Computed values

r²SCAN+rVV10 predicts that cesium platinum iodide (Fm-3m) has a formation energy of -0.97 eV/atom.
r2SCAN gives rhodium dihydride (P63mc) a formation energy of 0.03 eV/atom.
PBEsol gives Be2Cu2Lu (I4/mmm) a formation energy of -0.12 eV/atom.
r2SCAN gives Ba2CaP2 (Ibam) a formation energy of -1.28 eV/atom.
rev-vdW-DF2 predicts that BaPd3Te2 (P321) has a formation energy of -0.54 eV/atom.
r²SCAN+rVV10 gives CsMo3S3 (P63/m) a formation energy of -0.97 eV/atom.
HSE06 gives YPtP (P-6m2) a formation energy of -1.55 eV/atom.
r²SCAN+D4 gives CuNb2Se4 (P3m1) a formation energy of -0.85 eV/atom.
r²SCAN+rVV10 gives Ba3N4 (C2) a formation energy of -0.67 eV/atom.
r2SCAN gives CoCu (P4/mmm) a formation energy of 0.15 eV/atom.
r²SCAN+rVV10 gives InTe (P3m1) a formation energy of -0.32 eV/atom. Measurements on InTe (I4/mcm) find a formation enthalpy of -17.2 kcal/mol (298 K).
PBEsol gives Mg2PdPt (I4/mmm) a formation energy of -0.77 eV/atom.
r²SCAN+rVV10 predicts that F5OTc (Pna21) has a formation energy of -2.00 eV/atom.
r2SCAN predicts that CuGaMg (Imma) has a formation energy of -0.20 eV/atom.
r²SCAN+rVV10 gives NaNbO2F2 (P21/c) a formation energy of -3.12 eV/atom.
r2SCAN gives GePdY (Imm2) a formation energy of -1.05 eV/atom.